First-principles data

NbRh$_{4}$Al$_{5}$(1 1 0) surface (P4/mmm, No. 123), 8.3 Å thick layer
functional: r2SCAN
density of states within about 0.2 eV of the Fermi level: 0.487 states/eV per atom

Ag$_{4}$CuIn (P3m1, No. 156)
functional: HSE06
density of states within about 0.2 eV of the Fermi level: 0.232 states/eV per atom

Ti$_{3}$FeIr$_{2}$ (P4/mmm, No. 123)
functional: r2SCAN
density of states within about 0.2 eV of the Fermi level: 0.654 states/eV per atom

ScPdAg(0 0 1) surface (Cmcm, No. 63), 10.7 Å thick layer
functional: MS-B86bl
density of states within about 0.2 eV of the Fermi level: 0.561 states/eV per atom

YZrZn$_{2}$(1 1 0) surface (P4/mmm, No. 123), 7.2 Å thick layer
functional: HSE06
density of states within about 0.2 eV of the Fermi level: 0.870 states/eV per atom

Mg$_{3}$Ru$_{2}$PtSn$_{3}$ (P$\bar{6}$2m, No. 189)
functional: r2SCAN
remark: doubtful
density of states within about 0.2 eV of the Fermi level: 0.461 states/eV per atom

TiW2Mn (P4/nmm)
functional: vdW-DF-C09
density of states within about 0.2 eV of the Fermi level: 0.564 states/eV per atom

La$_{6}$NSe$_{3}$S$_{2}$(0 1 0) surface (C2/m, No. 12), 6.1 Å thick layer
functional: r2SCAN+D4+SOC
density of states within about 0.2 eV of the Fermi level: 0.514 states/eV per atom

TaGa$_{2}$Al(1 0 0) surface (I4/mmm, No. 139), 7.6 Å thick layer
functional: HSE03
density of states within about 0.2 eV of the Fermi level: 0.402 states/eV per atom

Mg$_{3}$Ga$_{2}$Al(0 1 0) surface (Ibam, No. 72), 21.3 Å thick layer
functional: rev-vdW-DF2
remark: doubtful
density of states within about 0.2 eV of the Fermi level: 0.345 states/eV per atom

Ti2VN3 (P21/m), (010) surface, 7.4 Å film
functional: r2SCAN
density of states within about 0.2 eV of the Fermi level: 0.561 states/eV per atom

CaRh$_{2}$Al$_{2}$(1 0 0) surface (P4/nmm, No. 129), 8.5 Å thick layer
functional: TASK
remark: doubtful
density of states within about 0.2 eV of the Fermi level: 0.376 states/eV per atom

SrPd2ZnAl (I-4m2), (100) surface, 6.3 Å film
functional: rev-vdW-DF2
density of states within about 0.2 eV of the Fermi level: 0.504 states/eV per atom

La$_{2}$Pd$_{2}$Sn(1 0 0) surface (P4/mbm, No. 127), 7.8 Å thick layer
functional: TM
density of states within about 0.2 eV of the Fermi level: 0.622 states/eV per atom

NiSbO$_{2}$ (C222$_{1}$, No. 20)
functional: PBEsol+U
density of states within about 0.2 eV of the Fermi level: 0.075 states/eV per atom
spin polarisation near the Fermi level: -81.78 %
largest spin moment on one atom: 0.985 μB

SrMgPd$_{2}$Ga(1 0 0) surface (I$\bar{4}$m2, No. 119), 8.4 Å thick layer
functional: r2SCAN+SOC
remark: doubtful
density of states within about 0.2 eV of the Fermi level: 0.497 states/eV per atom

PdNiGe(10$\bar{1}$0) surface (P$\bar{6}$2m, No. 189), 16.1 Å thick layer
functional: HSE06
density of states within about 0.2 eV of the Fermi level: 0.221 states/eV per atom

B1 NpTe
functional: LDA
density of states within about 0.2 eV of the Fermi level: 4.519 states/eV per atom
mean Fermi velocity: 0.771 10⁵ m/s
spin polarisation near the Fermi level: 89.07 %
largest spin moment on one atom: 3.813 μB

Fe$_{2}$Pd$_{3}$Au (P4/mmm, No. 123)
functional: TASK
density of states within about 0.2 eV of the Fermi level: 0.669 states/eV per atom
spin polarisation near the Fermi level: -65.69 %
largest spin moment on one atom: 3.408 μB

PtNi$_{2}$(1 0 0) surface (C2/m, No. 12), 3.9 Å thick layer
functional: N12
density of states within about 0.2 eV of the Fermi level: 1.708 states/eV per atom
spin polarisation near the Fermi level: -78.14 %
largest spin moment on one atom: 0.837 μB

SrScPd$_{2}$Al (I$\bar{4}$m2, No. 119)
functional: HSE12s+SOC
density of states within about 0.2 eV of the Fermi level: 0.532 states/eV per atom

V$_{3}$B$_{4}$ (Immm, No. 71)
functional: HISS
density of states within about 0.2 eV of the Fermi level: 0.275 states/eV per atom

SrMg$_{2}$Pt(0 0 1) surface (Cmcm, No. 63), 4.1 Å thick layer
functional: PBEsol
density of states within about 0.2 eV of the Fermi level: 0.473 states/eV per atom

Ta4Nb (I4/m), (001) surface, 6.6 Å film
functional: HISS
density of states within about 0.2 eV of the Fermi level: 0.769 states/eV per atom